DFT results

C substituting for Si at the (101) twin boundary in C54 TiSi2, 1.24 solute atoms per nm², with a the shortest axis and c the longest
functional: PBEsol
remark: not checked against measurements
segregation energy from the same sort of site in bulk TiSi2 (negative if bound) (most stable site): -1.52 eV